Simulation summary

gas-phase dissociative ionization e⁻ + Zr(NCO)(OMe)3 → Zr(OMe)3⁺ + NCO + 2 e⁻ by PBE0-D3(BJ)//ωB97X-D3(BJ) (remark: not checked against measurements) => thermochemical threshold Eth(0 K) 11.05 eV
diamond cubic Si in Fd-3m, B on Si's site next to a vacancy of Si, in its lowest form at each charge by HSE06 => V_rel (q = +1, EF = VBM) -16.7 Å3, relaxation volume (charge state +1, electron reservoir at the CBM) -19.6 Å3, gradient of formation energy against tensile biaxial strain, (001) plane, charge +1, p-type limit (EF at VBM) 129 meV/%, strain derivative of the defect formation energy for uniaxial stress along [110] (tensile strain positive), charge state +1, EF at the VBM, minimum over defect orientations 11 meV/%, upper limit over orientations of the formation energy vs. tensile strain slope, uniaxial stress along [110], charge +1, Fermi energy at the valence band edge 110 meV/%
gas-phase reaction SiHCl3 + CH3OH → SiCl3OCH3 + H2 by transition-state theory with Eckart tunneling on ωB97M-V//ωB97X-D3(BJ) (remark: this method missed its lab check on rates) => log10 of the ratio of reaction rate to collision rate at 100 °C in the high-pressure limit -20.7, log10 of the ratio of reaction rate to collision rate at 200 °C in the high-pressure limit -17.6, log10 of the ratio of reaction rate to collision rate at 300 °C in the high-pressure limit -15.4, log10 of the ratio of reaction rate to collision rate at 400 °C in the high-pressure limit -13.9
amorphous HfO2/monolayer WSe2 stack, mean line of the regular W atoms inside the monolayer WSe2 in a stack by PBEsol ΔSCF on HSE06+D3(BJ) geometries (remark: one small model of the interface) => core-level W 4f7/2 binding energy (from the valence band maximum of monolayer WSe2, calibrated to one measured line) 31.54 eV
gaseous B(iBu)Cl2 by PBE0-D3(BJ) => magnitude of the dipole moment 1.55 D, highest occupied molecular orbital eigenvalue, ε_HOMO -8.74 eV, computed E_LUMO − E_HOMO 7.49 eV, zero point energy 337.4 kJ mol⁻¹, molar entropy under standard conditions of pressure, 298 K 396 J/(mol K), strongest IR band position (harmonic) 935 cm⁻¹
an adlayer of atomic Cl on Si-terminated MnP-type RhSi(011) (axes b < a < c), 1.58 nm² cell by optB88-vdW//rev-vdW-DF2 (remark: not checked against measurements; the surface itself rearranges; at best metastable in rev-vdW-DF2; may be far too high, as forms that rebuild the surface were set aside) => E_form per adsorbate (mean, 10.7 nm⁻², Cl2(g) reference) -1.69 eV, E_form per adsorbate (mean, 11.4 nm⁻², Cl2(g) reference) -1.49 eV
pyridine adsorbed on W(110), with half a layer of O in threefold hollows (2×1), molecularly adsorbed at 0.88 per nm² by r²SCAN+rVV10 => min. d(N–W), adsorbate N to surface W 2.30 Å, largest change in C-N bond length on adsorption 0.016 Å
C2H5* on Ir(211) by RPBE//rev-vdW-DF2 (remark: the same calculation in rev-vdW-DF2 missed its lab check) => reaction energy of formation from gaseous CH4 and gaseous H2 1.05 eV
the reaction cyclo[C(CCH3)CCHCHCH]* → cyclo[C(CCH2)CCHCHCH]* + H* on Al/Ni-terminated NiAl(110) by optB88-vdW//rev-vdW-DF2 (remark: not checked against measurements) => energy change of the surface reaction, each species adsorbed on its own 0.14 eV
SiCl4 adsorbed on the clean m-ZrO2(-111) surface, molecularly adsorbed at 0.75 per nm² by RPA@PBEsol//r²SCAN+rVV10 (remark: not checked against measurements; at best metastable, as a reacted form is lower in r2SCAN+rVV10) => E_ads (negative for stable adsorption) -1.45 eV
amorphous indium gallium zinc oxide with an atomic ratio of In:Ga:Zn = 1:1:2, O atom (bonded to 2 In and 1 Zn; 3.27 Å from the defect) at an O vacancy (charge 0; the missing O was bonded to 1 In, 1 Ga and 2 Zn; nearest metals Zn at 1.6 Å, Zn at 1.7 Å, In at 2.1 Å, Ga at 2.9 Å and Ga at 3.7 Å) by r²SCAN (remark: not checked against measurements; a learned potential made the glass; includes a lasting rearrangement of the glass; with the core hole its sign may differ) => O 1s binding energy shift without final-state effects, relative to the O average in the defect-free film -0.22 eV, O 1s BE shift (initial state only, same atom, defective minus pristine) 0.18 eV
bare RuAl (110) substrate, C atom (bonded to 3 H and O) of intact adsorbed SiMe3(OMe), coverage 1.00 × 10¹⁴ cm⁻² by r²SCAN ΔSCF on r²SCAN+rVV10 geometries (remark: its lab check passed, but had no case like this; at best metastable, as a reacted form is lower) => binding energy of the C 1s photoemission line (zero at the Fermi level, calibrated using one measured line) 286.36 eV
gaseous Si(SiCl3)⁺, singlet, rearranged, cation of: (trichlorosilyl)silicon by ωB97X-D3(BJ) => ZPVE 0.175 eV, lowest vibrational frequency in the harmonic approximation 48 cm⁻¹, max. harmonic vib. freq. 693 cm⁻¹
amorphous Al2O3 with 7.2 OH per nm², carrying the product of Mo(C6H6)2 → Mo(C6H6)* + C6H6, reaction Mo(C6H6)* + H2 → MoH(C6H6·H)*, 1.11 nm² cell, gas at 10 Pa by transition-state theory on rev-vdW-DF2//r²SCAN+rVV10 (remark: not checked against measurements; a lower path may exist; one patch of a glass that a learned potential made; the precursor's own reaction is doubtful; the slab has a lower form; with estimated vibrations) => common logarithm of the forward reaction rate coefficient (per second, from the adsorbed state) at 250 °C 2.7
gas-phase reaction Si(vinyl)4 → SiH(vinyl)3 + C2H2 by r²SCAN-D4//PBE0-D3(BJ) (remark: not checked against measurements) => single-step enthalpy barrier at 298 K 363.3 kJ mol⁻¹
the gas-phase dissociation GeH2MeCl⁺ → GeH2Me⁺ + Cl by ωB97M-V//ωB97X-D3(BJ) (remark: not checked against measurements) => dissociation energy at 0 K 1.29 eV
Zr(NMe2)4 adsorbed on bare InP(110), molecularly adsorbed at 0.68 per nm² by r²SCAN+rVV10 (remark: this method missed its lab check) => E_ads (negative for stable adsorption) -2.25 eV
CH3C(N)NC* dissociation into CH3CN* and CN* on the Al/Co-terminated CoAl(110) surface by RPBE//rev-vdW-DF2 (remark: not checked against measurements; the program warned about an electronic state) => energy change of the surface reaction, each species adsorbed on its own -0.17 eV
amorphous indium gallium zinc oxide with an atomic ratio of In:Ga:Zn = 2:1:1, In atom (neighbours O at 2.05, 2.07, 2.10, 2.10 and 2.34 Å; nearest metal Ga at 3.12 Å; 5.44 Å from the defect) at an O vacancy (charge +1; the missing O was bonded to 3 In and 1 Zn; nearest metals Zn at 1.9 Å, In at 2.0 Å, In at 2.4 Å, In at 2.7 Å and Zn at 3.5 Å) by LAK on r²SCAN geometries (remark: not checked against measurements; a learned potential made the glass; the isotropic part lacks core polarization; this form is never the stable one in HSE06) => ¹¹⁵In hyperfine tensor average (Axx + Ayy + Azz)/3 41.7 MHz, smallest-magnitude principal value of the ¹¹⁵In hyperfine tensor 39.9 MHz, ¹¹⁵In HFCC (intermediate-magnitude principal component) 40.2 MHz, largest-magnitude principal value of the ¹¹⁵In hyperfine tensor 45.0 MHz
wurtzite AlN, point defect Si(N), charge +2, spin 3/2, about C3v symmetry, nucleus: Al with 4 N at 1.85 to 1.94 Å and 1 Al at 2.61 Å, 4.6 Å from the atom with the most spin, mean of 3 alike by DD-PBE0 on HSE06 geometries (remark: the isotropic part lacks core polarization) => ²⁷Al isotropic hyperfine coupling constant 3.81 MHz, axial hyperfine coupling constant b of ²⁷Al with A∥ = a + 2b 0.79 MHz
reaction InH2(AsH3)⁺(g) → InH2(g) + AsH3⁺(g) by ωB97M-V//ωB97X-D3(BJ) (remark: not checked against measurements) => dissociation energy at 0 K 4.08 eV
free-standing wz-GaN(10-10) (bulk space group P6_3mc, thickness of 6 cation layers), 2×1 surface unit cell, area 33 Å², H2O adsorbed on both sides, 2 on each by LDA on r²SCAN+rVV10 geometries (remark: not checked against measurements) => energy with respect to bulk wurtzite (P63mc) and gas-phase H2O at 0 K -113.4 meV per cation
Al:HfO2 (polar Pca2_1, 12.5% cation substitution, adjacent cation planes ⊥ a filled in sequence, compensating vacancies on 3.12% of O sites), no applied stress, Hf28Al4O62 model cell, single-domain crystal, axis convention: 1 the longest axis, 3 parallel to P on the fluorite-referenced branch by PBEsol (remark: not checked against measurements; uncertain, as one strain is very soft) => piezoelectric strain coefficient d33 -4.9 pm/V, piezoelectric strain coefficient d31 -6.7 pm/V, piezoelectric strain coefficient d32 -1.2 pm/V, piezoelectric strain coefficient d15 -6.5 pm/V, piezoelectric strain coefficient d24 8.3 pm/V
Si3N4 on the polar faces of Al0.25Ga0.75N, N vacancy (charge 0; spin moment 1 μB; 3.4 Å into the amorphous Si3N4 from the interface at the metal face (0001) of Al0.25Ga0.75N; nearest its centre are Si at 1.7 Å, Si at 1.8 Å and Si at 1.8 Å) in a stack by PBEsol on HSE06 geometries (remark: atoms' shifts narrowly missed their lab check; one small model of the interface) => defect-induced initial-state Si 2p core-level shift for one atom 3.4 Å from the defect center 0.18 eV, defect-induced initial-state Si 2p core-level shift for one atom 3.5 Å from the defect center 0.16 eV